compound, symmetry, case, theory, remark, result
elemental silicon, Fd-3m, equitriaxial tensile stress state, r2SCAN, -, interatomic distance of the Si-Si neighbours stretched most by the load at an average linear strain of 0% 2.356 Å; interatomic distance of the Si-Si neighbours stretched most by the load at an average linear strain of 0.8% 2.374 Å; interatomic distance of the Si-Si neighbours stretched most by the load at an average linear strain of 2% 2.403 Å; interatomic distance of the Si-Si neighbours stretched most by the load at an average linear strain of 4% 2.450 Å; interatomic distance of the Si-Si neighbours stretched most by the load at an average linear strain of 6% 2.497 Å; interatomic distance of the Si-Si neighbours stretched most by the load at an average linear strain of 8% 2.544 Å
a-In–Ga–Zn–O with cation ratio In:Ga:Zn = 1:3:6, -, "Ga atom (bonded to 4 O; 3.74 Å from the defect) at interstitial H (charge -1; as H on metal; nearest metals Zn at 1.6 Å, Ga at 2.4 Å, Zn at 2.8 Å, Zn at 2.9 Å and Zn at 3.0 Å)", HSE06 on r2SCAN geometries, such values missed their lab check; a learned potential made the glass; usually not the lowest form at this charge, ⁷¹Ga quadrupolar coupling constant C_Q -21.6 MHz
the gas-phase dissociative ionization e⁻ + IrCp(SMe2) → Ir(SMe2)⁺ + Cp + 2 e⁻, -, -, B2GP-PLYP-D3(BJ)//ωB97X-D3(BJ), not checked against measurements; a ground state's spin is unsure, thermodynamic energy threshold E_thr at 0 K 10.68 eV
nitrogen substituting for oxygen in amorphous Ga2O3, -, avg. over sites, HISS, "a learned potential made the glass; not checked against measurements, and a related check on crystals missed", transition level (-1/+1) below Ec 2.02 eV; transition level (-1/+1) above Ev 2.59 eV
β-Si3N4, P63/m, "P on Si's site next to interstitial H, in its lowest form at each charge", HSE06, not checked against measurements, "lowest of the three principal elastic dipole components, charge -2, Fermi level pinned to the VBM (positive = lattice dilation) 5.0 eV; intermediate principal value of the force dipole tensor (elastic dipole, positive for dilation of the crystal) in the -2 charge state, EF at the valence band top 11.4 eV; largest principal value of the elastic dipole tensor in charge state -2 with the Fermi level at the VBM (positive for lattice expansion) 16.2 eV"
low-k organosilicate glass (SiCOH) with a 1:1 CH3:Si ratio (Si22C22O33H66 supercell), -, "one HCl molecule, single-cell bottleneck, center-to-nearest-atom distance 1.94 Å in the pristine glass, closest approach 1.60 Å between H and O", r2SCAN+rVV10, not checked against measurements; the glass is a bond-switching model; a lower path may be missing, "permeation barrier (highest point on the lowest-barrier path through the glass, relative to the free gas) 0.31 eV; ETS − E_min for diffusion (TS: highest point of the easiest path through the glass, min: lowest-energy site) 0.67 eV; ZPE-corrected minus uncorrected permeation barrier 0.06 eV"
gas-phase negative ion formation via e⁻ + CFClBrI → CClBrI⁻ + F, -, -, ωB97M-V//ωB97X-D3(BJ), not checked against measurements, thermodynamic energy threshold E_thr at 0 K 2.20 eV
a-In–Ga–Zn–O with cation ratio In:Ga:Zn = 10:1:1, -, "O atom (of a hydroxyl; neighbours In at 2.19 Å (which has 6 O), In at 2.19 Å (7 O), In at 2.40 Å (6 O); H at 0.971 Å; 0.97 Å from the defect) at interstitial H (charge -1; as a hydroxyl; nearest metals Ga at 2.4 Å, In at 2.4 Å, Zn at 2.6 Å, In at 2.8 Å and In at 3.1 Å)", LAK ΔSCF on r2SCAN geometries, "a learned potential made the glass; metals trap two of the electrons, and in HSE06 such forms are almost never as stable as charge +1; includes a lasting rearrangement of the glass; without the cell's charged background, about 0.2 eV higher per unit of positive charge", oxygen 1s core-level binding energy minus its mean value in the film without defects 1.43 eV
gas-phase reaction Ti(NMe2)3(NiPr2) → Ti(NMe2)3 + NiPr2, -, -, a collision-limit estimate on ωB97M-V//PBE0-D3(BJ), not checked against measurements, log10 of the upper-bound first-order rate constant (s⁻¹) in the high-pressure limit at 200 °C -14.1; log10 of the upper-bound first-order rate constant (s⁻¹) in the high-pressure limit at 300 °C -8.0; log10 of the upper-bound first-order rate constant (s⁻¹) in the high-pressure limit at 400 °C -3.8
surface reaction SiCl3OH(a) → SiCl2OH(a) + Cl(a) on the Si termination of hexagonal MoSi2(10-11), -, -, rev-vdW-DF2, not checked against measurements, ΔE_rxn (species adsorbed separately) -1.12 eV
hydroxylated monoclinic ZrO2(-111) surface (4.5 bridging OH/nm²), -, "C atom (in C2F3O2; bonded to 2 O and C) of the adsorbed product of the step OH* + CF3COOH → O2CCF3* + H2O, surface concentration Γ = 0.75 nm⁻²", PBEsol ΔSCF on r2SCAN+rVV10 geometries, "not checked against measurements; the product may have lower forms; less sure, as electrons probably drifted into a level that the hole pulls down", C 1s binding energy minus that of C bonded to 2 O and C in gaseous CF3COOH -2.69 eV
"(Zn, Mo)-codoped w-GaN with Zn on 12.5% and Mo on 4.17% of cation sites", -, "zero stress, one Ga40Zn6Mo2N48 special quasirandom structure (SQS)", LDA, "not checked against measurements; the gap is narrow, which makes responses unsure", "thickness-extensional coupling factor squared, k_t² 1.8 %"
"initially bare HfO2(-111) (monoclinic phase), 6.9 O/nm² exchanged, 2 F in for every O out", -, 1.31 nm² surface cell, r2SCAN+rVV10, from a provisional projection, average F–Hf ICOHP of added F bonded to 2 Hf -4.13 eV; average F–Hf ICOBI of added F atoms coordinated to 2 Hf 0.42
α-cristobalite SiO2(101) surface with 4.9 single silanol groups per nm², -, "C atom (in C3H11HfO6Ti; bonded to 3 H and O; one of 3 alike) of the adsorbed product of the step Hf-O-H* + Ti(OMe)4 → Hf-O-Ti(OMe)3* + MeOH (earlier: HfCl4 binds at O-H and loses Cl as HCl, then H2O replaces the grafted group's Cl with OH, releasing HCl (three times)), surface concentration Γ = 0.61 nm⁻²", r2SCAN ΔSCF on r2SCAN+rVV10 geometries, "its lab check passed, but had no case like this; the product may have lower forms", "C 1s BE (vs. E_vac of the adsorbate-free surface, one-point calibration to experiment) 292.58 eV"
gaseous RhF3, -, -, ωB97M-V//PBE0-D3(BJ), -, broken-symmetry (BS) singlet energy referenced to the triplet 34.6 kJ/mol
the reaction AlFI2* → AlFI* + I* on Al/Ni-terminated NiAl(110), -, -, r2SCAN+rVV10//rev-vdW-DF2, the same calculation in rev-vdW-DF2 missed its lab check; a bond is so stretched that an adsorbate may be little more than its pieces, "intrinsic activation energy of the surface step, from the adsorbed reactant 0.22 eV"
aluminium nitride, P6_3mc, "ordered alloy formed by replacing 1 out of every 8 Al atoms with Cd, B4 parent lattice, cell formula Al7CdN8, cell symmetry P3m1, total charge 0", RPBE, -, average lattice parameter a referred to the host unit cell 3.200 Å; average c-axis length normalized to the host unit cell 5.176 Å
gas-phase dissociation GaMe2(StBu) → GaMe2 + StBu, -, -, B2GP-PLYP-D3(BJ)//ωB97X-D3(BJ), not checked against measurements, energy required to break the bond at T = 0 K 3.65 eV
gas-phase reaction SbH3 → SbH + H2, -, -, ωB97M-V//PBE0-D3(BJ), not checked against measurements, 298 K reaction enthalpy 103.3 kJ/mol; reaction Gibbs free energy at 298 K and 1 bar 71 kJ/mol; reaction Gibbs free energy at 500 K and 1 bar 48 kJ/mol; reaction Gibbs free energy at 700 K and 1 bar 24 kJ/mol
"TiN(111), with a full layer of O in the places of the next N, and H on one O in three versus amorphous SiO2 with 4.1 OH per nm²", -, "initial uptake of bis(cyclopentadienyl)ruthenium with no inhibitor, precursor at 10 Pa", transition-state theory on optB88-vdW//r2SCAN+rVV10 (no better than guessing on published processes), "r2SCAN+rVV10 missed its lab check on sticking probabilities; first steps on ideal surfaces, not a film's selectivity; one patch of a glass that a learned potential made; the slab has a lower form; this approach missed its lab check on selectivity; uptake on oxidised TiN may be too low", log₁₀ of the uptake-rate ratio of oxidized TiN to SiO2 at 150 °C -3.8; log₁₀ of the uptake-rate ratio of oxidized TiN to SiO2 at 250 °C -3.9; log₁₀ of the uptake-rate ratio of oxidized TiN to SiO2 at 350 °C -3.9
gaseous LaCl3(OH2), -, name: aquatrichlorolanthanum, ωB97M-V//ωB97X-D3(BJ), not checked against measurements, vertical IP 10.94 eV; adiabatic IP 9.78 eV; E(neutral) − E(anion) with both at the neutral equilibrium geometry 0.45 eV; adiabatic electron affinity Eea 0.84 eV; vertical photodetachment energy of the anion 1.31 eV
gas-phase dissociation AlH2(OMe) → AlH(OMe) + H, -, -, PBE0-D3(BJ)//ωB97X-D3(BJ), not checked against measurements, energy required to break the bond at T = 0 K 3.37 eV
gaseous MnBr3⁻, -, "sextet, anion of: manganese tribromide", ωB97X-D3(BJ), -, central atom–ligand distance d(Mn–Br) 2.435 Å; Br–Mn–Br angle 120 degrees
interstitial H atom in the vicinity of the a-HfO2/a-Al2O3 interface, -, "4.5 Å inside a-HfO2 from interface 2, coordinated by 1 O (q = +1) or 2 Hf (q = -1)", HSE06, one site in one model; not converged with the cell's size; this method missed its lab check; includes rebonding, mass-weighted displacement ΔQ between charge states +1 and -1 17.9 amu^½ Å
free pair of neutral potassium and technetium atoms, -, "lowest electronic state found, interaction energy divided by the bare nuclear Coulomb repulsion", scalar-relativistic r2SCAN, not checked against measurements, screening function φ(0.6 Å) 0.0429; screening function φ(0.7 Å) 0.0304; screening function φ(0.8 Å) 0.0210
"layered hexagonal phase of Al0.67Sc0.33N with an indium cation fraction of 4.17%, constrained to stay flat", -, "zero stress, one Al30Sc16In2N48 special quasirandom structure (SQS)", r2SCAN, not checked against measurements, a-axis lattice constant 3.451 Å; c-axis lattice constant 4.324 Å
dissociative electron attachment to gas-phase CF3CHF yielding H⁻ and CF3CF, -, "parent molecule: 1,2,2,2-tetrafluoroethyl radical", PBE0-D3(BJ)//ωB97X-D3(BJ), not checked against measurements, thermodynamic energy threshold E_thr at 0 K 3.72 eV
gas-phase dissociative ionization e⁻ + BCpCl2 → BCl2 + Cp⁺ + 2 e⁻, -, -, B2GP-PLYP-D3(BJ)//ωB97X-D3(BJ), not checked against measurements, thermodynamic energy threshold E_thr at 0 K 11.83 eV
gas-phase reaction e + CoF → Co⁺ + F + 2e, -, -, B2GP-PLYP-D3(BJ)//ωB97X-D3(BJ), not checked against measurements; a ground state's spin is unsure, thermodynamic energy threshold E_thr at 0 K 11.69 eV
"near-interface oxygen vacancy in a-SiO2/a-InGaZnO4, structural model 2", -, "1.8 Å into the amorphous SiO2 from interface 1, total charge +1, reaction: among the atoms of Si-H-Si, a step that breaks In-O, In-O, Zn-O, O-Si and Si-H and forms In-O, In-O, Si-Si and O-H", r2SCAN, "one path at one site in one model; a more direct path may be much lower; more than one step, with one saddle converged; the products have a lower arrangement; not checked against measurements", backward barrier 1.72 eV
an isolated pair of neutral Br and Au atoms, -, "lowest electronic state found, classical scattering by the repulsive part of the potential, by centre-of-mass energy", scalar-relativistic r2SCAN, not checked against measurements, momentum-transport cross section for collisions at 100 eV 4.91 Å²; momentum-transport cross section for collisions at 300 eV 3.25 Å²; momentum-transport cross section for collisions at 1000 eV 1.87 Å²; momentum-transport cross section for collisions at 3000 eV 1.03 Å²
non-crystalline In-Ga oxide of metal composition In:Ga = 1:5, -, "O atom (neighbours Ga at 1.80 Å (which has 3 O), Ga at 1.91 Å (5 O), In at 2.28 Å (6 O); 2.0 Å from the defect) at an O vacancy (charge +1; the missing O was bonded to 3 Ga; nearest metals Ga at 1.7 Å, Ga at 1.9 Å, Ga at 2.2 Å, Ga at 3.4 Å and Ga at 3.5 Å)", HSE06 on r2SCAN geometries, not checked against measurements; a learned potential made the glass; this form is never the stable one in HSE06, isotropic component of the ¹⁷O hyperfine tensor -37.0 MHz; ¹⁷O hyperfine coupling Axx (smallest-magnitude principal value) -23.5 MHz; intermediate-magnitude principal value of the ¹⁷O hyperfine tensor -24.3 MHz; principal value of A(¹⁷O) with the largest magnitude -63.2 MHz